Computed values

| Compound | Case | Theory | Ir-C bond length in the transition state (breaking bond) [Å] | Imaginary frequency of the transition state (magnitude, rigid slab) [cm-1] | net QTAIM charge on the adsorbate in the transition state [e] | Zero-point energy correction to the forward activation energy [eV] |
|---|---|---|---|---|---|---|
| reaction Ir(MeCp)(chd)* → Ir(chd)* + (MeCp)* on Ir(211) precovered with 7.7 CO per nm² | 1.82 nm² cell, chd: 1,3-cyclohexadiene | rev-vdW-DF2 | 2.60 | 173 | 0.04 | -0.04 |